Simulation summary

Within r2SCAN, tetragonal Cu1 Ga2 Pd1 Sr1 in I-4m2 is found to have an ε″ (interband, 0.5 eV) of 57, an ε″ (interband, 0.75 eV) of 37, an ε″ (interband, 1 eV) of 30, an ε″ (interband, 1.25 eV) of 23, an ε″ (interband, 1.5 eV) of 18 and an ε″ (interband, 2 eV) of 13.
monoclinic Au1 Pd1 in P2/m was studied in r2SCAN, where its ε″ (interband, 0.5 eV) equals 41, its ε″ (interband, 0.75 eV) equals 35, its ε″ (interband, 1 eV) equals 35, its ε″ (interband, 1.25 eV) equals 27, its ε″ (interband, 1.5 eV) equals 22 and its ε″ (interband, 2 eV) equals 17.
Within r2SCAN, orthorhombic As1 Rh2 Si1 in Pmc2_1 is found to have an ε″ (interband, 0.5 eV) of 3.7, an ε″ (interband, 0.75 eV) of 5.7, an ε″ (interband, 1 eV) of 8.8, an ε″ (interband, 1.25 eV) of 11, an ε″ (interband, 1.5 eV) of 16 and an ε″ (interband, 2 eV) of 18.
Within r2SCAN, tetragonal Nb1 Si1 Ti2 in P4/mmm is found to have an ε″ (interband, 3 eV) of 16 and an ε″ (interband, 5 eV) of 10.
monoclinic Al2 Pd8 S1 in C2/m was studied in r2SCAN, where its ε″ (interband, 0.5 eV) equals 66, its ε″ (interband, 0.75 eV) equals 41, its ε″ (interband, 1 eV) equals 30, its ε″ (interband, 1.25 eV) equals 25, its ε″ (interband, 1.5 eV) equals 22 and its ε″ (interband, 2 eV) equals 19.
tetragonal Ir1 N1 Si1 Sr1 in P4/nmm was studied in r2SCAN, where its ε″ (interband, 3 eV) equals 7.0 and its ε″ (interband, 5 eV) equals 5.0.
Within r2SCAN, La2Au3GaAl4 in P-4m2 is found to have an ε″ (interband, 0.5 eV) of 55, an ε″ (interband, 0.75 eV) of 34, an ε″ (interband, 1 eV) of 24, an ε″ (interband, 1.25 eV) of 20, an ε″ (interband, 1.5 eV) of 21 and an ε″ (interband, 2 eV) of 15.
Within r2SCAN, SrNi3Sn2 in P63/mmc is found to have an ε″ (interband, 3 eV) of 7.5 and an ε″ (interband, 5 eV) of 7.4.
orthorhombic B7 Ir1 Y3 in Cmcm was studied in r2SCAN, where its ε″ (interband, 3 eV) equals 11 and its ε″ (interband, 5 eV) equals 8.7.
Within r2SCAN, WPt9Zn2 in P4/mmm is found to have an ε″ (interband, 0.5 eV) of 57, an ε″ (interband, 0.75 eV) of 59, an ε″ (interband, 1 eV) of 50, an ε″ (interband, 1.25 eV) of 40, an ε″ (interband, 1.5 eV) of 44 and an ε″ (interband, 2 eV) of 45.
BaPd4Zn8 in I4/mmm was studied in r2SCAN, where its ε″ (interband, 0.5 eV) equals 111, its ε″ (interband, 0.75 eV) equals 52, its ε″ (interband, 1 eV) equals 32, its ε″ (interband, 1.25 eV) equals 20, its ε″ (interband, 1.5 eV) equals 15 and its ε″ (interband, 2 eV) equals 13.
orthorhombic Ca1 Ge4 Ni2 Y1 in Amm2 was studied in r2SCAN, where its ε″ (interband, 3 eV) equals 13 and its ε″ (interband, 5 eV) equals 9.5.